Simulation summary

rev-vdW-DF2 predicts that the reaction Rh(cod)(Cp)* → Rh(Cp)* + cod* on Rh(111) precovered with 7.6 CO per nm² (1.57 nm² cell, cod: 1,5-cyclooctadiene) (remark: this method missed its lab check on clean surfaces' barriers; the barrier may be too high, as the path starts above the reactants' lowest state; DFT didn't follow the whole path) has an E_a from the adsorbed reactant of 2.29 eV.
optB88-vdW//rev-vdW-DF2 predicts that the splitting of surface-bound Si2Cl6 into adsorbed SiCl2SiCl3 and one chlorine adatom on the silicon-terminated (10-12) face of NbSi2 precovered with 5.2 iodine atoms per square nanometer (1.53 nm² cell) (remark: the same calculation in rev-vdW-DF2 missed its lab check on clean surfaces' barriers; DFT didn't follow the whole path) has an E_a from the adsorbed reactant of 1.20 eV and an apparent activation energy relative to the gas-phase reactant of 0.42 eV.
rev-vdW-DF2 gives Ir(CH2CHCH2)2* dissociation into Ir(CH2CHCH2)* and CH2CHCH2* on Ir(100) (remark: this method missed its lab check; close to its periodic image, so may depend on the cell's size; an earlier saddle may be higher) an E_a from the adsorbed reactant of 0.26 eV.
rev-vdW-DF2 predicts that the reaction Si2H6* → SiH3SiH2* + H* on Ru/Si-terminated CsCl-type RuSi(110) precovered with 13.4 O per nm² (0.97 nm² cell) (remark: this method missed its lab check on clean surfaces' barriers; the surface itself rearranges; it may split as it lands; the layer has a lower arrangement that the search missed; the saddle has no imaginary mode on a rigid slab; may include a further rebuilding of the surface; DFT didn't follow the whole path) has an E_a from the adsorbed reactant of 0.30 eV.
r²SCAN+rVV10//rev-vdW-DF2 predicts that acac loss from adsorbed Ru(acac)2(CO)2, giving Ru(acac)(CO)2* and acac*, over Ru(0001) at a precoverage of 4.4 C2H5 per nm² (1.59 nm² cell, acac: acetylacetonate) (remark: the same calculation in rev-vdW-DF2 missed its lab check on clean surfaces' barriers; the layer rearranges into a higher form than its reference, and a lower one may exist; the search may have missed a lower arrangement of the layer; a lower path may have been missed) has an E_a from the adsorbed reactant of 1.69 eV.
optB88-vdW//rev-vdW-DF2 gives the reaction MoO2(acac)2* → MoO(acac)2* + O* on Mo(110) precovered with 4.6 NH per nm² (1.75 nm² cell, acac: acetylacetonate) (remark: the same calculation in rev-vdW-DF2 missed its lab check on clean surfaces' barriers; the barrier may be too high, as the path starts above the reactants' lowest state; the layer rearranges into a higher form than its reference, and a lower one may exist) an E_a from the adsorbed reactant of 0.54 eV and an apparent activation energy relative to the gas-phase reactant of -4.96 eV.
RPBE//rev-vdW-DF2 gives the reaction cyclo[C(CH2CH3)CH2CH2CH2CH2]* → cyclo[C(CH2CH3)CH2CH2CH2CH]* + H* on Co/Si-terminated CoSi2(110) an E_a from the adsorbed reactant of 0.52 eV.
rev-vdW-DF2 gives the reaction Al(C2H5)(dmap)* → Al(dmap)* + C2H5* on Al/Cu-terminated θ-CuAl2(101) (dmap: 1-dimethylamino-2-propoxide) (remark: this method missed its lab check) an E_a from the adsorbed reactant of 0.92 eV.